Computed values

At the DFT (r2SCAN) level, V_Cd^{0} in Cd2Mg3Te6Zn in P-4m2 (48 atoms/cell) (remark: doubtful) shows a net spin moment of the cell of 0.215 μB and a largest spin moment on one atom of 0.076 μB.
At the AM05 level, Cd_V in MgO5V2 in Cmcm (Cd doping level: 8.33%) shows a net spin moment of the cell of 8.998 μB and a largest spin moment on one atom of 0.959 μB.
At the DFT (PBEsol) level, Mg_Tl in MnSnTe4Tl2 in I-42m (1 out of 8) (remark: not the ground state) shows a net spin moment of the cell of 19 μB and a largest spin moment on one atom of 4.216 μB.
According to DFT (r2SCAN), V_Cl^{0} in At2Cl2Cs2Pb in I4/mmm (35 atoms/cell) has a net spin moment of the cell of 1 μB and a largest spin moment on one atom of 0.144 μB.
According to MS0, a neutral Mg vacancy in MgCoF5 in C2/c (28-atom cell) (remark: not the ground state; doubtful: the moment doesn't fit the electron count, so bands are partly filled on this k-mesh) has a net spin moment of the cell of 15.15 μB and a largest spin moment on one atom of 3.294 μB.
According to DFT (PBEsol), Br_Te in GeLi2MgTe4 in I-4 (1 out of 16) has a net spin moment of the cell of 1 μB and a largest spin moment on one atom of 0.223 μB.
According to DFT (r2SCAN), Mg substituting for Al in YAlGeO5 in Pbam (1 in 4) has a net spin moment of the cell of 1 μB and a largest spin moment on one atom of 0.415 μB.
At the DFT (r2SCAN) level, Li_i^{0} in CuSe7SiY3 in P6_3 (24 atoms/cell) (remark: doubtful) shows a net spin moment of the cell of 0.387 μB and a largest spin moment on one atom of 0.082 μB.